Within r2SCAN molecular dynamics, the recoil ejection of MgF from the surface of fluorinated MgO(111), with 13.1 bridging F per nm² (kick along the outward normal to the group MgF as a whole with ligands that it shared with its neighbours, which has 3 Mg-O, 2 Mg-F and 2 F-Mg bonds to the surface and whose Mg lies 0.96 Å below the highest atom, 0.91 nm² cell at 0 K, one trajectory after a recoil of 14.01 eV) is found to have a rise of the MgF (at 56 fs) of 3.51 Å, a rise of the MgF (at 68.31 fs) of 4.06 Å, a rise of the MgF (at 80.33 fs) of 4.52 Å, a rise of the MgF (at 95.18 fs) of 5.01 Å and a rise of the MgF (at 113.89 fs) of 5.52 Å.